[DFT-r2SCAN] amorphous InGaZnO4 quenched at 3 K/ps, O atom (bonded to 1 In, 1 Ga and 1 Zn; 3.51 Å from the defect) at interstitial H (charge -1; as H on metal; nearest metals Zn at 1.6 Å, Zn at 1.8 Å, Ga at 3.0 Å, Zn at 3.4 Å and Zn at 3.4 Å) (remark: such values missed their lab check; a learned potential made the glass; usually not the lowest form at this charge; includes a lasting rearrangement of the glass): quadrupole coupling C_Q of ¹⁷O = 3.47 MHz, field-gradient asymmetry η = 0.77